{"formula": "CuGdOSe(100) slab", "sg": "P4/nmm, tetragonal", "case": "7.8 Å film", "xc": "HISS", "remark": "doubtful: it includes the strain energy of another functional's geometry", "specific surface energy [J/m2]": 0.98}
{"formula": "Mn3Al2B2", "sg": "Cmmm", "xc": "PBEsol", "electronic density of states near the Fermi level (within about 0.4 eV) [states/eV per atom]": 0.659, "spin polarization ratio near the Fermi energy [%]": -28.51, "largest local magnetic moment (spin contribution) [Bohr magnetons]": 1.658}
{"formula": "Ru3Nb2Ti", "sg": "P4/mmm, tetragonal", "xc": "MS0", "electronic density of states near the Fermi level (within about 0.2 eV) [states/eV per atom]": 0.950}
{"formula": "PdTa", "sg": "P4/mmm, tetragonal", "case": "neutral tantalum vacancy, 32-atom cell", "xc": "PBEsol", "electronic density of states near the Fermi level (within about 0.4 eV) [states/eV per atom]": 0.760}
{"formula": "AgBa2(010) slab", "sg": "Pnma, orthorhombic", "case": "7.1 Å film", "xc": "r2SCAN", "specific surface energy [J/m2]": 0.41}
{"formula": "SnCu2Te3", "sg": "Imm2, orthorhombic", "case": "lead-for-copper substitution, 1 in 10", "xc": "HSE06", "electronic density of states near the Fermi level (within about 0.4 eV) [states/eV per atom]": 0.184}
{"formula": "Sn4Cu4Pd3Ni5", "sg": "Pmmm, orthorhombic", "xc": "PBEsol", "electronic density of states near the Fermi level (within about 0.4 eV) [states/eV per atom]": 0.535, "Voigt–Reuss–Hill shear modulus [GPa]": 51.38, "modulus of elasticity (Hill average) [GPa]": 139.8, "highest Γ-point phonon frequency of the simulation cell [1/cm]": 227.9, "excess enthalpy over a mechanical mixture of Pmmm Pd2CuSn and Pmmm Ni2CuSn [meV atom⁻¹]": 22.50, "Poisson's ratio (Voigt–Reuss–Hill average)": 0.361}
{"formula": "InNa3P2O8", "sg": "C2/m, monoclinic", "case": "silicon-for-phosphorus substitution, 1 in 8", "xc": "GW (G0W0 from r2SCAN)", "calculated widest band gap in the vicinity of the Fermi level [eV]": 3.483, "calculated energy gap between occupied and unoccupied states [eV]": 2.768}
{"formula": "Al4Ga3P2As5", "sg": "I-4m2, tetragonal", "case": "neutral gallium vacancy (next to 2 As and 2 P), 28-atom cell, from the pure elements", "xc": "r2SCAN", "E_f [eV]": 4.43}
{"formula": "Co4Fe", "sg": "I4/m, tetragonal", "xc": "LDA", "remark": "doubtful: it includes the strain energy of another functional's geometry", "E_form [eV atom⁻¹]": 0.07}
{"formula": "SnVS3Se", "sg": "Ima2, orthorhombic", "xc": "PBEsol", "electronic density of states near the Fermi level (within about 0.4 eV) [states/eV per atom]": 0.513, "spin polarization ratio near the Fermi energy [%]": 29.58, "largest local magnetic moment (spin contribution) [Bohr magnetons]": 0.769}
{"formula": "MnSnSb2O8", "sg": "Cmmm", "case": "neutral O interstitial, 24-atom cell", "xc": "r2SCAN-L", "remark": "not the ground state", "electronic density of states near the Fermi level (within about 0.4 eV) [states/eV per atom]": 0.146, "spin polarization ratio near the Fermi energy [%]": 82.05, "total spin magnetic moment of the cell [Bohr magnetons]": 9.746, "largest local magnetic moment (spin contribution) [Bohr magnetons]": 4.352}